amorphous SiO2 with 4.1 OH per nm², reaction [C4H7O2]* + HfCl4 → Cl* + [C4H7O2]HfCl3 at a full inhibitor layer of butanoic acid (bound by nPrCOOH + OH* → C4H7O2* + H2O; 3.4 per nm²), 1.45 nm² cell
functional: r2SCAN+rVV10
remark: not checked against measurements; one patch of a glass that a learned potential made; the separated products may be too high; the slab has a lower form
overall reaction energy, separated reactants to separated products: 0.43 eV